Calculated properties

formula, space group, system, functional, remark, result
tetragonal YIrGa5, P4/mmm, -, LDA, -, electronic DOS in a window of about ±0.2 eV centered on the Fermi energy 0.272 states/eV per atom
Hf2MoPt, Fm-3m, -, HSE06, doubtful: it includes the strain energy of another functional's geometry, E_form -0.73 eV/atom
C54-titanium disilicide, -, uniaxially strained by -2.4% along [100], HSEsol, -, lowest optical-branch frequency at the BZ center (negative for an imaginary mode) 200.9 1/cm
gamma-TiCu, P4/nmm, (100) in-plane biaxial strain of +2.4%, optB88-vdW, -, "electronic DOS in a window of about ±0.2 eV centered on the Fermi energy 0.635 states/eV per atom; mean magnitude of the group velocity on the Fermi surface 3.846 10⁵ m/s; strain energy 7.930 meV atom⁻¹; average in-plane normal stress (+ tensile, − compressive) 3.726 GPa"
rhombohedral Lu2C3N6, R32, (10-10) in-plane biaxial strain of +2.25%, PBEsol, -, static dielectric constant κ 9.5
SrYAu2Zn2, P-3m1, -, PET-OMat-S (machine-learned potential), -, elastic stiffness coefficient c44 17.06 GPa; Voigt-Reuss-Hill Poisson ratio ν_VRH 0.362; isotropic aggregate VP 3.106 km/s; polycrystalline transverse sound velocity 1.444 km/s; θD^el 169.2 K
orthorhombic ScMoB2, Amm2, -, HSE06, doubtful: it includes the strain energy of another functional's geometry, E_form -0.65 eV/atom
monoclinic MgPb3Sn2Te6, C2/m, -, r2SCAN, -, E_form -0.49 eV/atom